DFT results

wurtzite GaN (P63mc), Fe on Ga's site next to a vacancy of N, net spin 5 μB at charge +3 and 4 μB at charge +2, in a metastable form at charge +2 by HISS (remark: this method missed its lab check) → (+3/+2) thermodynamic transition level above the valence band edge 0.51 eV, (+3/+2) thermodynamic transition level below the conduction band edge 3.55 eV